Computed values

| formula | symmetry | case | functional | remark | result |
|---|---|---|---|---|---|
| bare Rh(111) | - | B atom (bonded to 3 C, and to 3 Rh of the surface) of intact adsorbed BMe3, coverage 1.01 per nm² | RPBE ΔSCF on r2SCAN+rVV10 geometries | not checked against measurements | core-level B 1s binding-energy shift (relative to B bonded to 3 C in gaseous BMe3, after adding the adsorbate-free surface's work function) -2.14 eV |
| Na–Mg pair (neutral atoms, isolated) | - | lowest electronic state found, head-on collision, vs. center-of-mass energy | scalar-relativistic Hartree-Fock | not checked against measurements | distance of closest approach (at 1 eV) 2.421 Å; distance of closest approach (at 3 eV) 1.944 Å; distance of closest approach (at 10 eV) 1.371 Å; distance of closest approach (at 30 eV) 1.049 Å; distance of closest approach (at 100 eV) 0.791 Å; distance of closest approach (at 300 eV) 0.542 Å |
| gas-phase dissociative electron attachment e⁻ + SnH3Ph → SnH3 + Ph⁻ | - | - | r2SCAN-D4//ωB97X-D3(BJ) | not checked against measurements | thermochemical threshold energy at 0 K 2.15 eV |
| the gas-phase reaction Nb(SiH3)Cl4 → NbCl4 + SiH3 | - | - | PBE0-D3(BJ) | - | Nb-Si distance to the leaving ligand in the reactant 2.636 Å; total Wiberg-Mayer bond order to the leaving ligand 0.87; relaxed force constant of the bond that breaks 126 N/m; Bader charge on the leaving ligand in the reactant 0.07 e; electronic dissociation energy to unrelaxed fragments 188 kJ/mol |
| Ru(0001), with a full layer of H in fcc hollows | - | O atom (in OH; bonded to H, and to 3 Ru of the surface) of reacted atomic O (turned into OH (with H from the slab, on Ru)), coverage 0.99 per nm² | r2SCAN+rVV10 | other products may be lower | bond length O-H 0.96 Å; bond length O-Ru (to the surface) 2.15 Å; height above the adsorbate-free surface's top heavy atom 1.5 Å |
| reaction 3 RhCl(PF3)2(g) + 11 SiH3Cl(g) → Rh3Si4(s) + 6 PF3(g) + 7 SiCl2(g) + 33/2 H2(g) | - | - | CCSD(T) with measured sublimation enthalpies and rev-vdW-DF2's formation energy of the solid | - | reaction enthalpy at 298 K 1.12 eV |
| hydrogenated amorphous silicon carbonitride (SiCN:H) with 39% H (modelled as Si36N22C28H54) | - | reaction Si-N + H2O → Si-OH + H-N of one molecule with one Si-N bond, mean over 3 typical bonds | rev-vdW-DF2 on r2SCAN+rVV10 geometries | barely checked against measurements; the glass is a bond-switching model; probably about 0.2 eV too low, to judge by coupled cluster on molecules; at some sites the attacked bond doesn't fully break | transition-state energy (relative to the free gas and the empty glass) 1.57 eV; activation barrier (from the molecule's lowest state beside the bond) 1.90 eV |
| In-Ga-Zn oxide (amorphous, 2:2:1 metal atomic ratio) | - | Ga atom (bonded to 4 O; 3.30 Å from the defect) at interstitial H (charge -1; as a hydroxyl; nearest metals In at 2.6 Å, In at 2.6 Å, In at 2.8 Å, Zn at 3.1 Å and In at 3.2 Å) | r²SCAN | such values missed their lab check; a learned potential made the glass; metals trap two of the electrons, and in HSE06 such forms are almost never as stable as charge +1; includes a lasting rearrangement of the glass | quadrupole coupling C_Q of ⁷¹Ga -18.4 MHz; field-gradient asymmetry η 0.48 |
| In-Ga-Zn oxide (amorphous, 2:1:1 metal atomic ratio) | - | O atom (bonded to 3 In and 1 Ga at 1.85 to 2.61 Å), defect-free, melt-quenched sample 2 | r2SCAN with semicore states | such values missed their lab check; a learned potential made the glass | quadrupole coupling C_Q of ¹⁷O 4.50 MHz |
| cristobalite-like GeSe2 | No. 122 | F in an interstitial position (F_i) | r2SCAN+rVV10 | - | distance from the F atom to its nearest neighbour, Ge (charge +1) 1.84 Å; distance from the F atom to its nearest neighbour, Ge (charge -1) 1.87 Å |
| wurtzite AlN | P63mc | Cl on N's site, charge +1, spin 1/2, about Cs symmetry, nucleus: Al with 4 N at 1.90 to 1.93 Å and 1 Al at 2.59 Å, 2.59 Å from the atom with the most spin, mean of 2 alike | r2SCAN on HSE06 geometries | - | quadrupole coupling eQVzz/h of ²⁷Al 2.68 MHz; net spin on the atom (in its Voronoi cell) 0.105 electrons |
| gas-phase dissociative ionization e⁻ + Zr(NH2)(NMe2)2 → Zr(NMe2)2 + NH2⁺ + 2 e⁻ | - | - | B2GP-PLYP-D3(BJ)//ωB97X-D3(BJ) | not checked against measurements; a ground state's spin is unsure | thermochemical threshold energy at 0 K 15.58 eV |
| gaseous In(SiMe3)Cl2 | - | name: dichloro(trimethylsilyl)indium | ωB97M-V//ωB97X-D3(BJ) | - | Cl 3p share of the orbital emptied by vertical ionization 34 %; Si 3p share of the orbital emptied by vertical ionization 27 %; In 5s share of the orbital emptied by vertical ionization 11 %; C 2p share of the orbital emptied by vertical ionization 8 %; In 5p share of the orbital emptied by vertical ionization 8 %; H 1s share of the orbital emptied by vertical ionization 6 % |
| gas-phase reaction Al(C2H5)2(CH3O) → AlH(C2H5)(CH3O) + C2H4 | - | - | ωB97M(2)//PBE0-D3(BJ) | the same calculation in ωB97M-V missed its lab check | reaction enthalpy at 298 K 119.4 kJ/mol |
| GaAs (F-43m) with Cd on 6.25% of the Ga sites (1.4×10²¹ cm⁻³) | - | periodic array of neutral dopants, at the undoped r2SCAN lattice, no spin-orbit coupling | TASK on r2SCAN geometries | the same calculation in HSE06 missed its lab check | rise of the absorption edge 0.543 eV; optical effective mass of the holes 0.447 m_e; unscreened plasma energy 2.06 eV |
| amorphous InGaZnO4 | - | O atom (bonded to 2 In, 1 Ga and 1 Zn; 3.55 Å from the defect) at interstitial H (charge -1; as H on metal; nearest metals Ga at 1.6 Å, Zn at 1.8 Å, Ga at 2.9 Å, In at 3.0 Å and Ga at 3.2 Å) | r²SCAN | such values missed their lab check; a learned potential made the glass; usually not the lowest form at this charge | quadrupole coupling C_Q of ¹⁷O -4.22 MHz; field-gradient asymmetry η 0.45 |
| (111)-oriented rock-salt MgO/BeO superlattice | - | stress-free C2/m phase, 3/1 cation-plane repeat, pseudocubic a ≤ b ≤ c, monodomain, clamped (constant strain) at 0 K | r2SCAN+rVV10 with PBEsol's Born charges and ε∞ | not checked against measurements; the rock-salt cell is probably only metastable; r2SCAN+rVV10 misses the rise in permittivity seen in real (Be,Mg)O films | lowest principal static permittivity 8.41; middle principal static permittivity 11.3; highest principal static permittivity 12.9 |
| otherwise H-terminated 4H-SiC(0001) with bilayer steps | - | reaction PH3(g) → PH2* + H* (dissociative adsorption) at two neighbouring atoms of a step's edge (bare C and bare C), 2.62 nm² supercell | r2SCAN+rVV10 | this method missed its lab check on barriers; a spin crossing wasn't calculated | activation barrier (from the adsorbed state) 0.11 eV; transition-state energy (relative to the separated reactants) -1.34 eV; reverse barrier 2.07 eV |
| ligand-exchange pathway from RuF5 + Zn(C2H5)2 to Ru(C2H5)F4 + Zn(C2H5)F in the gas phase | - | - | r2SCAN-D4//ωB97X-D3(BJ) | not checked against measurements | reaction enthalpy at 298 K -221.3 kJ/mol |
| polar orthorhombic (Pca21) ZrO2 with Sn on 25% of the cation sites | - | stress-free, one Zr24Sn8O64 SQS, monodomain, 1 = long axis, 3 = polarization direction with fluorite as the nonpolar reference | r2SCAN+rVV10 | not checked against measurements | piezoelectric constant d33,f of a clamped film (along c) -9.59 pm/V |
| clean monoclinic HfO2(-111) surface | - | surface Hf atom (bonded to 6 O, and to O of the adsorbate; 1.3 Å below the adsorbate-free surface's top heavy atom; one of 2 alike) beside intact adsorbed acetic acid, adsorbate coverage of 0.76 per nm² | r2SCAN+rVV10 | at best metastable, as a reacted form is lower | shortest bond length Hf-O 2.09 Å; longest bond length Hf-O 2.26 Å; bond length Hf-O (to the adsorbate) 2.10 Å |
| CF3 on α-quartz SiO2(0001) with 9.7 geminal silanols per nm² | - | 0.70 intact molecules per nm² | r2SCAN+rVV10 | - | net Bader charge on the adsorbate -0.01 e; vacuum level shift on adsorption -0.09 eV; magnitude of the adsorbate's Hirshfeld spin moment 0.99 μB |
| a-Hf2Si2O5N2 | - | reaction Si-N + HF → Si-F + H-N of one molecule with one Si-N bond, one representative 1.7 Å bond, attacked Si coordinated by 2 O and 2 N, leaving N by 3 Si at 122° and 123° to that bond | r2SCAN+rVV10 | not checked against measurements; a learned potential made the glass; other bonds change too; the search is unsure in glasses with a metal | energy of the molecule beside the bond before it reacts (relative to the free gas and the empty glass) -0.89 eV |
| gas-phase dissociation iBu → C3H6 + CH3 | - | parent molecule: isobutyl radical | CCSD(T)//ωB97X-D3(BJ) | not checked against measurements | bond dissociation energy at 0 K 0.89 eV |
| NiSi(111) slab with Ni/Si termination and a SiCl adsorbate layer | - | supercell area of 1.16 nm² | r2SCAN+rVV10//rev-vdW-DF2 | not checked against measurements; the surface itself rearranges | mean formation energy per adsorbate (5.2 per nm², against SiH4(g), HCl(g) and H2(g)) -1.51 eV |
| phosphosilicate glass (P/Si molar ratio 0.125, simulated as Si32P4O74) | - | one NO molecule | r2SCAN on r2SCAN+rVV10 geometries | not checked against measurements; the glass is a bond-switching model; the search can miss sites where the gas takes an electron or reacts | barrier to permeation (highest point of the easiest path through the glass, relative to the free gas, median over 5 cells) 0.79 eV; barrier to diffusion (highest point of the easiest path through the glass, relative to the lowest site, median over 5 cells) 0.92 eV |
| an O vacancy near the interface of Si4O5N2 on Si(001) | - | 2.7 Å into the amorphous Si4O5N2 from interface 2, at a site bonded to 2 Si | TASK | one site in one model; one charge is only metastable; a lower state of another sort isn't counted; the same calculation in HSE06 missed its lab check | transition level above valence band of Si (+2/+1) -0.81 eV; transition level above valence band of Si (+2/0) -0.93 eV |
| Al3Ti | No. 139 | F interstitial migration, easiest diffusion direction, lying in (001) | r2SCAN + harmonic transition-state theory | not checked against measurements | log10 of the diffusivity in m²/s (100 °C) -9.3; log10 of the diffusivity in m²/s (400 °C) -8.3; log10 of the diffusivity in m²/s (800 °C) -7.8; activation energy of diffusion (Arrhenius slope at 400 °C) 0.16 eV; log10 of the diffusion prefactor D0 in m²/s (400 °C) -7.1 |
| Pca2_1 ZrO2 (101) slab in vacuum (8 cation layers) | - | biaxially strained by -3%, positive and negative faces capped with OH⁻ and H⁺ respectively, 1 of each per 35 Å² cell, polar axis [001] | HSE06 on r2SCAN+rVV10 geometries | this method missed its lab check; sensitive to the arrangement of H; the k-mesh can miss a band edge | ionisation energy (from the bulk band edge, polarization's positive face) 7.02 eV; ionisation energy (from the bulk band edge, polarization's negative face) 7.04 eV |
| β-Si3N4(0001) surface with 6.0 NH2 and 6.0 NH groups per nm² | - | surface N atom (bonded to 2 Si, and to Hf of the adsorbate; 1.4 Å below the adsorbate-free surface's top heavy atom) beside the adsorbed product of the step N-HfCl(NH2)2* + NH3 → N-Hf(NH2)3* + HCl (earlier: HfCl4 binds at N-H and loses Cl as HCl, then NH3 replaces the grafted group's Cl with NH2, releasing HCl (twice)), adsorbate coverage of 0.67 per nm² | r2SCAN ΔSCF on r2SCAN+rVV10 geometries | its lab check passed, but had no case like this; the product may have lower forms | core-level N 1s binding energy (from the vacuum level of the adsorbate-free surface, calibrated to one measured line) 399.74 eV; core-level N 1s binding-energy shift (relative to the substrate's own line) -0.68 eV; initial-state part of the N 1s shift (relative to the substrate's own line) -0.55 eV; final-state (screening) part of the N 1s shift (relative to the substrate's own line) -0.13 eV |
| [Ni(H2O)6]²⁺ in aqueous solution | - | octahedral, spin multiplicity 3 | ωB97M-V/SMD//B3LYP-D4 with 12 explicit outer waters | - | mean total intrinsic atomic orbital charge on the outer waters 0.54 e |
| amorphous oxide of In and Ga in the atomic ratio 3:1 | - | In atom (bonded to 5 O; 3.98 Å from the defect) at an O vacancy holding one H (charge +1; as H on metal; the missing O was bonded to 1 In and 2 Ga; nearest metals Ga at 2.1 Å, In at 2.3 Å, Ga at 2.7 Å, Ga at 3.3 Å and In at 3.5 Å) | LAK on r2SCAN geometries | such values missed their lab check, which had only other elements; a learned potential made the glass | quadrupole coupling C_Q of ¹¹⁵In -261 MHz |